Computed values

Within r²SCAN, Ag2MgGeS4 (Pc, No. 7) is found to have a G-modulus of 16 GPa and a Young's modulus of 45 GPa.
Within r²SCAN, HfFeSb (F-43m) is found to have a G-modulus of 75 GPa and a Young's modulus of 187 GPa.
Within PBEsol, HoScZn (Pnma, No. 62) is found to have a G-modulus of 34 GPa and a Young's modulus of 87 GPa.
Within r2SCAN+D4, platinum disulfide (R-3m, No. 166) is found to have a G-modulus of 26 GPa and a Young's modulus of 65 GPa.